Computed values

VTe4O12 (P1) / r²SCAN shifted to the HSE06 gap / refractive index at 589 nm for light polarized at 48° to a 2.10 / n(589 nm) at 39° from c 2.20 / refractive index at 589 nm in a direction 35° from the b axis 2.37
Na2Hg2PoO6 (C2/m) / r²SCAN shifted to the HSE06 gap / refractive index at 589 nm for light polarized at 26° to a 1.97 / refractive index along the b axis at 589 nm 1.98 / n(589 nm) at 22° from c 2.26
MgNiF5 (P21/c) / r²SCAN+U shifted to the HSE06 gap / n (E ∥ c, λ = 589 nm) 1.52 / n(589 nm) for E ⊥ bc 1.66 / refractive index along the b axis at 589 nm 1.68
C5H4O2 (Pna21) / r²SCAN+rVV10 shifted to the HSE06 gap / n (E ∥ a, λ = 589 nm) 1.88 / refractive index along the b axis at 589 nm 1.68 / n (E ∥ c, λ = 589 nm) 1.92
CuHgPu2O8 (Pm) / r²SCAN shifted to the HSE06 gap / refractive index at 589 nm for light polarized at 46° to a 2.45 / n(589 nm) at 43° from c 2.77 / refractive index along the b axis at 589 nm 3.24
hexagonal bismuth orthophosphate (P3_121) / r²SCAN shifted to the HSE06 gap with spin–orbit coupling / refractive index perpendicular to the c axis at 589 nm 1.88 / n (E ∥ c, λ = 589 nm) 1.94
ordered NBr0.5Cl0.5 (C2/c) / r²SCAN+rVV10 shifted to the HSE06 gap / refractive index at 589 nm for light polarized at 28° to a 1.48 / refractive index along the b axis at 589 nm 1.90 / n(589 nm) at 33° from c 2.32
CsK2AgS2 (Pnnm) / r²SCAN+rVV10 shifted to the HSE06 gap / n (E ∥ a, λ = 589 nm) 2.14 / refractive index along the b axis at 589 nm 2.01 / n (E ∥ c, λ = 589 nm) 1.95
CaAl2P2 (P6_3/mmc) / r²SCAN shifted to the HSE06 gap / refractive index perpendicular to the c axis at 589 nm 3.26 / n (E ∥ c, λ = 589 nm) 3.55
KMgVBr6 (C2/c) / r²SCAN+U+rVV10 shifted to the HSE06 gap / n(589 nm) at 15° from c 1.85 / refractive index along the b axis at 589 nm 1.90 / refractive index at 589 nm for light polarized at 16° to a 1.90
C3H4N9O3Rb (P-1) / r²SCAN+rVV10 shifted to the HSE06 gap / refractive index at 589 nm for light polarized at 32° to a 1.65 / refractive index at 589 nm in a direction 32° from the b axis 1.70 / n(589 nm) at 30° from c 1.83
Fr5PuO6 (C2/m) / r²SCAN+rVV10 shifted to the HSE06 gap / refractive index at 589 nm for light polarized at 3° to a 2.04 / refractive index along the b axis at 589 nm 2.05 / refractive index at 589 nm approximately along c* 2.08